Calculated properties

compound; space group; system; theory; remark; result
Ba3NF3; P21/m; F on N's site; DFT-HSE06; further charges may be stable; "E(+1/+2) - E_VBM 1.92 eV; E_CBM - E(+1/+2) 0.35 eV"
orthorhombic barium calcium fluoride Ba₂CaF₆; Immm; vacant F site (Va_F), site multiplicity 4, Wyckoff letter h, frac. coords 0 0.28 0.5; DFT-HSE06; further charges may be stable; "E(0/+1) - E_VBM 7.47 eV; E_CBM - E(0/+1) 1.19 eV; E(-1/0) - E_VBM 8.31 eV; E_CBM - E(-1/0) 0.34 eV"
Ca2Sb2S5; P21/c; interstitial Sb; DFT-HSE06; further charges may be stable; "E(+2/+3) - E_VBM 0.28 eV; E_CBM - E(+2/+3) 1.86 eV; E(+1/+2) - E_VBM 1.18 eV; E_CBM - E(+1/+2) 0.96 eV; E(0/+1) - E_VBM 1.57 eV; E_CBM - E(0/+1) 0.57 eV"
orthorhombic Bi₂Se₂S; Pnma; vacant S site (Va_S); DFT-HSE06; further charges may be stable; "E(-2/+2) - E_VBM 1.27 eV; E_CBM - E(-2/+2) 0.26 eV"
orthorhombic Cu₂CdSiTe₂Se₂; Fmm2; vacant Te site (Va_Te); r2SCAN+rVV10 with HSE06 band edges; -; "E(-2/0) - E_VBM 1.04 eV; E_CBM - E(-2/0) 0.14 eV"
orthorhombic dicalcium silicide; -; Na substitutional on Ca (Na_Ca), multiplicity 4, Wyckoff letter c, fractional position 0.02, 0.25, 0.18; r2SCAN with HSE06 band edges; -; "E(-1/0) - E_VBM 0.01 eV; E_CBM - E(-1/0) 0.70 eV"
hexagonal lanthanum(III) oxide; P3̄m1; Ta substitutional on La (Ta_La); r2SCAN with HSE06 band edges; further charges may be stable; "E(-3/-2) - E_VBM 4.74 eV; E_CBM - E(-3/-2) 0.54 eV; E(-4/-3) - E_VBM 4.81 eV; E_CBM - E(-4/-3) 0.48 eV"
monoclinic barium gallium oxide Ba₄Ga₂O₇; P2₁/c; vacant Ga site (Va_Ga), site multiplicity 4, Wyckoff letter e, coordinates 0.07 0.07 0.2; DFT-HSE06; further charges may be stable; "E(-3/-1) - E_VBM 2.42 eV; E_CBM - E(-3/-1) 2.62 eV"
monoclinic magnesium tungsten oxide; -; Mg self-interstitial (Mgᵢ); DD-RSH-CAM; further charges may be stable; "E(0/+2) - E_VBM 4.46 eV; E_CBM - E(0/+2) 1.71 eV"
MgGeTe2; R-3m; As on Ge's site; DFT-HSE06; -; "E(-1/+1) - E_VBM 0.34 eV; E_CBM - E(-1/+1) 0.29 eV"
tetragonal strontium gold sulfide SrAu₂S₂; I4₁/amd; vacant S site (Va_S); r2SCAN+rVV10 with HSE06 band edges; -; "E(+1/+2) - E_VBM 0.09 eV; E_CBM - E(+1/+2) 2.34 eV; E(0/+1) - E_VBM 0.20 eV; E_CBM - E(0/+1) 2.23 eV; E(-2/0) - E_VBM 2.02 eV; E_CBM - E(-2/0) 0.41 eV"
wurtzite GaN; P63mc; Be on Ga's site next to Mg on Ga's site; DFT-HSE06; -; "E(-2/-1) - E_VBM 0.93 eV; E_CBM - E(-2/-1) 2.26 eV"